DFT results

With vdW-DF3-opt1, we obtain for the (110) surface plane of TiNi$_2$Cu [P4/mmm, #123] (4.3 Å thick film) a density of states within about 0.2 eV of the Fermi level of 0.537 states/eV per atom.